We ran PET-OMAD-S+D3(BJ) (machine-learned potential) on CaGa<sub>4</sub>O<sub>7</sub> (C2/c, no. 15) (+1% isotropic strain within the (001) plane) and found that its total energy per atom referenced to zero strain is 1.375 meV/atom and its ⟨σ<sub>∥</sub>⟩ (tension positive) is 1.662 GPa. We ran r²SCAN on AlBN<sub>2</sub> (R3m, no. 160) (+1% isotropic strain within the (0001) plane) and found that its total energy per atom referenced to zero strain is 2.784 meV/atom and its ⟨σ<sub>∥</sub>⟩ (tension positive) is 5.786 GPa.